Computed values

At the r2SCAN+rVV10 level, the reaction H* + H* → H2(g) (recombinative desorption) at two bonded surface atoms (In-H and P-H) on otherwise clean InP(111)A (2×2) (1.80 nm² surface cell) (remark: not checked against measurements) shows a reaction energy with products at infinite separation of 0.13 eV, a reaction energy ΔE before by-product desorption, products adsorbed of 0.08 eV and an energy of desorption of the gaseous product of 0.05 eV.
According to optB88-vdW on rev-vdW-DF2 geometries, an ordered monolayer of the phosphonic acid C6H7O3P (R-PO(OH)2 → RPO3H* + H*, R = phenyl, H* on a surface anion) on adsorbate-free RuO2(110) (3.4 × 10¹⁴ molecules/cm², 2 per cell) (remark: this kind of calculation missed its lab check; r2SCAN+rVV10's magnetism here may be an artefact; such changes were mostly too negative; noisy by about 0.05 eV; without spin, though the layer may be magnetic) has a work function shift ΔΦ on coating of -0.73 eV.
At the HSE06 ΔSCF level, an In atom (bonded to 4 O at 2.02 to 2.19 Å and 1 N at 2.28 Å; bonded to the added N; 0.1 Å into the amorphous InGaZnO4 from the interface) at an O vacancy with added N (charge +1; 0.3 Å into the amorphous InGaZnO4 from the interface) in a stack of amorphous SiO2 film on amorphous InGaZnO4 (remark: atoms' shifts narrowly missed their lab check; one small model of the interface; includes a wider rearrangement of the stack) shows an In 3d binding energy shift relative to the average inside the defect-free amorphous InGaZnO4 of 0.49 eV.
According to PBEsol ΔSCF on r2SCAN+rVV10 geometries, a Si atom (in a molecule with no bond to the surface; bonded to 3 O and C) of intact adsorbed SiPh(OMe)3 on hydroxylated α-Al2O3(0001), with 15.3 bridging OH per nm² (coverage 0.73 per nm²) (remark: not checked against measurements) has a core-level Si 2p3/2 binding-energy shift relative to Si bonded to 3 O and C in gaseous SiPh(OMe)3 of -0.20 eV.